Simulation summary

When Cu2InGaTe4 [I-4] is calculated with TPSS (remark: doubtful: it includes the strain energy of another functional's geometry), the formation energy is -0.20 eV per atom.

When Ba2SbAsO6 [Fm-3m] is calculated with DFT (LDA), the volume is 13.5 Å³ per atom.

When B2 nickel monoaluminide [Pm$\bar{3}$m] ([110], [001] shear strain component = +4.5%) is calculated with DFT-PBEsol, the density of states within about 0.2 eV of the Fermi level is 0.411 states/eV per atom, the mean Fermi velocity is 7.096 10⁵ m/s, the energy relative to the unstrained cell is 9.974 meV/atom and the shear stress is 5.981 GPa.

We ran DFT-PBEsol on BiMg$_{4}$AsN$_{6}$ [Cm] and found that its shear modulus (Hill average) is 58.42 GPa, its Young's modulus (Hill average) is 150.7 GPa, its Poisson's ratio (Hill average) is 0.290, its longitudinal speed of sound in a polycrystal is 6.371 km/s and its transverse speed of sound in a polycrystal is 3.465 km/s.